{"formula": "Li2O", "sg": "Fm-3m", "case": "at 6 GPa", "xc": "DFT-PBEsol", "hole mass (harmonic mean over directions) [m_e]": 1.293}
{"formula": "orthorhombic SnGePb", "sg": "Imm2, orthorhombic", "xc": "DFT-PBEsol", "formation energy [eV/atom]": 0.17}
{"formula": "CdZn3O4", "sg": "Amm2", "xc": "WC", "remark": "doubtful: the gap is so narrow that the bands may be inverted", "mean electron effective mass [m_e]": 0.08}
{"formula": "rhombohedral HfSi2N4", "sg": "R3m, rhombohedral", "xc": "GFN1-xTB (tight binding)", "remark": "doubtful", "hole mass (harmonic mean over directions) [m_e]": 2.100}
{"formula": "Cd3ZnSe2Te2", "sg": "P3m1", "xc": "SevenNet-l3i5+D3(BJ) (machine-learned potential)", "lowest optical phonon at the zone centre (negative if imaginary) [cm⁻¹]": 23.75}
{"formula": "orthorhombic CrGaS2I2", "sg": "Pmm2, orthorhombic", "xc": "DFT-r2SCAN", "net magnetic moment [μB/atom]": 0.50}
{"formula": "wurtzite carborundum", "case": "biaxial ε_∥ = -1%, (0001) plane", "xc": "PET-OMAD-S (machine-learned potential)", "energy relative to the unstrained cell [meV/atom]": 3.846, "mean in-plane stress, positive in tension [GPa]": -6.068}
{"formula": "In3Al2P5", "sg": "R3m", "case": "+1.6% uniaxial strain along [0001]", "xc": "MACE-MPA-0 (machine-learned potential)", "energy relative to the unstrained cell [meV/atom]": 2.261, "uniaxial stress, positive in tension [GPa]": 1.878}
{"formula": "tetragonal YSc2InN4", "sg": "I-4m2, tetragonal", "xc": "PET-OMat-S (machine-learned potential)", "formation energy [eV/atom]": -1.31}
{"formula": "Ga2BAs3", "sg": "Imm2", "case": "-3% biaxial strain in the (010) plane", "xc": "DFT-PBE", "volume [Å³/atom]": 19.3}
{"formula": "orthorhombic As3N5", "sg": "Imm2, orthorhombic", "xc": "SevenNet-0 (machine-learned potential)", "volume [Å³/atom]": 12.0}
{"formula": "trigonal Ti2NbN3", "sg": "P-3m1, trigonal", "case": "biaxial ε_∥ = -1%, (0001) plane", "xc": "DFT-PBE", "calculated band gap [eV]": 0.00}
{"formula": "HgZn3S4", "sg": "P3m1", "case": "-1.5% biaxial strain in the (0001) plane", "xc": "mBJ", "hole mass (harmonic mean over directions) [m_e]": 0.758}
{"formula": "orthorhombic TaW3S8", "sg": "Pmm2, orthorhombic", "case": "-3% biaxial strain parallel to (010), zero out-of-plane strain", "xc": "DFT (LDA)", "density of states within about 0.4 eV of the Fermi level [states/eV per atom]": 0.270}
{"formula": "SnGe5C2", "sg": "P3m1", "xc": "GFN1-xTB (tight binding)", "density of states within about 0.2 eV of the Fermi level [states/eV per atom]": 0.492}
{"formula": "orthorhombic La3NbO7", "sg": "Cmmm, orthorhombic", "xc": "HSE06@PBE", "calculated smallest direct gap [eV]": 4.945}
{"formula": "orthorhombic B4N3P", "sg": "Pmm2, orthorhombic", "xc": "PBE+D3(BJ)", "lattice constant a [Å]": 2.671, "lattice constant b [Å]": 6.589, "lattice constant c [Å]": 4.726, "density [g/cm³]": 2.320, "mean distance to the nearest neighbour [Å]": 1.513}
{"formula": "CO2", "sg": "I-42d", "xc": "DFT-PBEsol", "calculated band gap [eV]": 7.55}
{"formula": "tetragonal InAlSb2", "sg": "P-4m2, tetragonal", "xc": "DFT-PBEsol", "density [g/cm³]": 5.025, "mean distance to the nearest neighbour [Å]": 2.716, "lattice constant a [Å]": 4.487, "lattice constant c [Å]": 6.323, "shortest distance from In to another atom [Å]": 2.805}
{"formula": "ScAlGa2O6", "sg": "R3", "xc": "MACE-MPA-0 (machine-learned potential)", "volume [Å³/atom]": 10.1}
{"formula": "monoclinic ZrPtS4", "sg": "C2/m, monoclinic", "case": "biaxial ε_∥ = -0.75%, (100) plane", "xc": "HSE06@PBE", "calculated band gap [eV]": 1.04}
{"formula": "Cr3Si-type triniobium aluminide", "case": "biaxial ε_∥ = -0.5%, (110) plane", "xc": "PET-OMat-S (machine-learned potential)", "volume [Å³/atom]": 17.6}
{"formula": "indium(II) selenide", "case": "nanosheet", "xc": "PBEsol+D3(BJ)", "calculated band gap [eV]": 1.87}
{"formula": "trigonal ZrTiVN3", "sg": "P-3m1, trigonal", "case": "ordered P-3m1 structure with 0% unlike-atom pairs", "xc": "DFT-PBE", "density [g/cm³]": 6.333, "mean distance to the nearest neighbour [Å]": 2.150, "lattice constant a [Å]": 3.071, "lattice constant c [Å]": 14.90}
{"formula": "BiScSeTe2", "case": "sheet, +4.8% uniaxial strain along a shortest lattice vector, other dimensions held", "xc": "DFT-PBE", "ionization energy [eV]": 5.52}
{"formula": "metacinnabar (mercury(II) sulfide)", "lab value": "HgS (cinnabar, P3121): longitudinal speed of sound 2.4 km/s, transverse speed of sound 1.27 km/s; HgS (phase not stated): Debye temperature 152 K (calorimetric, extrapolated to 0 K)", "xc": "DFT-PBEsol", "longitudinal speed of sound in a polycrystal [km/s]": 3.266, "transverse speed of sound in a polycrystal [km/s]": 1.424, "elastic Debye temperature [K]": 162.4}
{"formula": "tetragonal Mn3Al", "sg": "I4/mmm, tetragonal", "xc": "DFT-PBEsol", "net magnetic moment [μB/atom]": 0.34}
{"formula": "hexagonal close-packed wolfram", "xc": "EAM (force field)", "remark": "doubtful: it relaxed to a cell whose proportions differ from the given one's by over 8%", "lowest optical phonon at the zone centre (negative if imaginary) [cm⁻¹]": 83.01}
{"formula": "tetragonal Li2ZnCdP2", "sg": "P-4m2, tetragonal", "case": "uniaxial strain ε = -2% along [100]", "xc": "DFT-PBE", "remark": "without LO-TO splitting", "highest zone-center phonon frequency [cm-1]": 372}
{"formula": "hexagonal CdZn2O3", "sg": "P63mc, hexagonal", "xc": "DFT-PBEsol", "elastic constant C44 [GPa]": 21.32, "Poisson's ratio (Hill average)": 0.394, "longitudinal speed of sound in a polycrystal [km/s]": 5.152, "transverse speed of sound in a polycrystal [km/s]": 2.155, "elastic Debye temperature [K]": 307.9}
{"formula": "trigonal WSTe", "sg": "P-3m1, trigonal", "case": "biaxial ε_∥ = -1.5%, (0001) plane", "xc": "PBE+D3(BJ)", "lattice constant a [Å]": 3.271, "lattice constant c [Å]": 13.05, "density [g/cm³]": 9.430, "mean distance to the nearest neighbour [Å]": 2.514, "shortest distance from W to its first shell of neighbours [Å]": 2.416, "longest distance from W to its first shell of neighbours [Å]": 2.710}
{"formula": "trigonal Ga6Al2TeSe7", "sg": "P3m1, trigonal", "case": "at p = 2 GPa", "xc": "r2SCAN+D3(BJ)", "change in volume [%]": -5.469}